wurtzite ZnO, rhodium on the zinc site, charge 0, spin 3/2, about C3v symmetry, nucleus: Zn with 4 O at 1.96 to 1.98 Å, 3.24 Å from the atom with the most spin, mean of 3 alike | HSE (remark: the isotropic part lacks core polarization) | smallest-magnitude principal value of the ⁶⁷Zn hyperfine tensor: -0.83 MHz | intermediate-magnitude principal value of the ⁶⁷Zn hyperfine tensor: -0.94 MHz | largest-magnitude principal value of the ⁶⁷Zn hyperfine tensor: -1.27 MHz